DFT results

| formula | symmetry | method | formation energy [eV atom⁻¹] |
|---|---|---|---|
| intermetallic LaCu2 | P6/mmm | DFT (PBEsol) | -0.2 |